- amorphous In-Ga oxide (In:Ga = 1:1), In atom (bonded to 5 O at 2.09 to 2.16 Å), defect-free, quenched sample 8: HSE06 on r²SCAN geometries (remark: such values missed their lab check, which had only other elements; a learned potential made the glass) nuclear quadrupole interaction constant C_Q(¹¹⁵In) 156 MHz
- layered hexagonal GaN alloyed with Mg and Ge (16.7% and 16.7% of the cation sublattice, respectively), flat layers imposed, stress-free, one quasi-random Ga32Mg8Ge8N48 cell: r²SCAN+rVV10 (remark: not checked against measurements) a lattice parameter 3.343 Å, c 4.571 Å
- m-zirconia, Si on the Zr site paired with Nb on the Zr site, charge 0, spin 1/2, about C1 symmetry, nucleus: Zr with 7 O at 2.03 to 2.31 Å, 3.94 Å from the atom with the most spin: DD-PBE0 on HSE06 geometries Voronoi spin population of the atom 0.005 electrons
- OH-terminated α-Al₂O₃(0001) with a bridging-OH coverage of 15.3 per nm², reaction O-H* + Ni(acac)2 → O-Ni(acac)* + Hacac (first ligand exchange), 1.37 nm² cell: r²SCAN+rVV10 (remark: this method missed its lab check on barriers; a spin crossing wasn't calculated; a structure isn't fully relaxed) Ea from the adsorbed state 0.95 eV, overall activation energy, largest rise from any state to a later one, with desorption included 1.83 eV
- pristine Mo(110) after an uptake of 4.8 N atoms nm⁻², recoil ejection of N from the surface, kick along the outward normal to the N atom, which has 3 N-Mo bonds to the surface and is outermost, 0.84 nm² cell at 0 K, one trajectory after a recoil of 7.613 eV: r²SCAN molecular dynamics normal translational energy En of N at time 5.48 fs 5.69 eV, normal translational energy En of N at time 12.61 fs 2.43 eV, normal translational energy En of N at time 23.8 fs 1.04 eV, normal translational energy En of N at time 39.74 fs 0.52 eV, normal translational energy En of N at time 59.39 fs 0.31 eV
- β-Si₃N₄ (0001) with surface densities of 6.0 nm⁻² for NH₂ and 6.0 nm⁻² for NH, C atom (in a molecule with no bond to the surface; bonded to N and 2 C; C-N 1.37 Å, C-C 1.40 to 1.41 Å) of intact adsorbed benzotriazole, coverage 0.67 per nm²: r²SCAN ΔSCF on r²SCAN+rVV10 geometries (remark: not checked against measurements) core-level C 1s binding-energy shift (relative to C bonded to N and 2 C in gaseous benzotriazole, 1.38, 1.40 and 1.41 Å from its heavy neighbours) -1.57 eV, initial-state part of the C 1s shift (relative to C bonded to N and 2 C in gaseous benzotriazole, 1.38, 1.40 and 1.41 Å from its heavy neighbours) -0.70 eV, final-state (screening) part of the C 1s shift (relative to C bonded to N and 2 C in gaseous benzotriazole, 1.38, 1.40 and 1.41 Å from its heavy neighbours) -0.87 eV
- surface reaction cyclo[CH(SiI₂)CHCHCHCH]* -> cyclo[CH(SiI)CHCHCHCH]* + I* on mixed Ni–Si-terminated NiSi(010) (cell setting with b < a < c): harmonic transition-state theory on RPBE//rev-vdW-DF2 log10 of the reverse rate constant in s⁻¹ at 300 °C, per site at unit coverages 7.7
- CHOH on the (0001) surface of ruthenium precovered with 11.8 fluorine atoms per nm², 1.02 nm² cell: rev-vdW-DF2 closest C(ads)–Ru(surf) contact 2.08 Å, C-H bond length of the adsorbed species 1.10 Å, C-O bond length of the adsorbed species 1.26 Å, O-H bond length of the adsorbed species 1.05 Å